Computed values

compound	symmetry	functional	result	measured
sodium fluoride (NaF)	P4_2/mcm	r2SCAN, of the electrons alone, at long wavelengths	birefringence 0.005; refractive index n 1.314	NaF (Fm-3m): refractive index 1.328 (at 486 nm)
intermetallic PaPt5	F-43m	r²SCAN	calculated bandgap energy 0.00 eV	-
AcCl3	P63/m	time-dependent LDA	position of the main maximum of −Im(1/ε) in TD-DFT 24.8 eV	-
K2Zn(N3)4	I-42m	HSE	calculated bandgap energy 5.11 eV	-